Mg2Ag2Al in C2/c, monoclinic | r²SCAN | real dielectric function ε1(633 nm): -8.5 | optical dielectric constant (imaginary part, 633 nm): 31
Pd2AgAu in I4/mmm, tetragonal | r²SCAN | real dielectric function ε1(633 nm): -6.2 | optical dielectric constant (imaginary part, 633 nm): 16